DFT results

At the r2SCAN+SOC level, trigonal Zr2RhCu3Al2 intermetallic in P3m1 shows an average DOS within approximately ±0.2 eV of the Fermi level of 0.538 states/eV per atom.
According to r2SCAN+rVV10, monoclinic SnAgFrCl2F4 in C2 (biaxially strained by +0.8% in the (001) plane) has a mean atomic volume of 24.9 Å^3/atom.